Calculated properties

| formula | case | theory | ω_E (stiffest axis, all other atoms clamped) [cm-1] | Einstein-oscillator wavenumber ν̃_E for one atom vibrating along its second-stiffest axis in an otherwise rigid lattice [cm-1] | Einstein wavenumber along the softest principal axis (all other atoms fixed) [cm-1] |
|---|---|---|---|---|---|
| baddeleyite-type hafnium dioxide | C–In complex (C_O–In_Hf), charge 0, at a 3-fold site of O, C1 symmetry, atom: the defect's C, with 1 O, 1 In and 2 Hf as neighbours | r2SCAN meta-GGA | 749 | 571 | 411 |